Computed values

rev-vdW-DF2//r²SCAN+rVV10 gives the reaction HfCp(NMe2)3 → Hf(C5H5)(NMe2)2* + NMe2* (HfCp(NMe2)3 = (cyclopentadienyl)tris(dimethylamido)hafnium) at a full inhibitor layer of acetic acid (bound by AcOH → C2H3O2* + ½ H2; 7.4 per nm²), less one molecule per cell, on bare W(110) (1.48 nm² cell) (remark: not checked against measurements; from a constrained structure, not a true saddle; the inhibitors move aside, over an unknown barrier) a ΔE‡ relative to the separated reactants of 4.92 eV, a barrier height measured from the adsorbed state of 5.34 eV and a transition-state energy difference between the inhibited and uninhibited surfaces (inhibited − uninhibited, each at its best site) of 7.30 eV.
PBEsol predicts that the band of the C-C stretch of CH bonded to two C and Hf (mixed with the bend of CH bonded to two C and Hf; the 2nd highest in wavenumber of 4 such; 2 modes per cell) at the reacting site after the step O-H* + Hf(MeCp)2Me(OMe) → O-Hf(MeCp)2(OMe)* + CH4 on hydroxylated α-Al2O3(0001), with 15.3 bridging OH per nm² (1.4 nm² cell) (remark: not checked against measurements; the product may have lower forms; rough, from few k-points) has an infrared band strength per cell, summed over the two in-plane axes of 5.8 km/mol.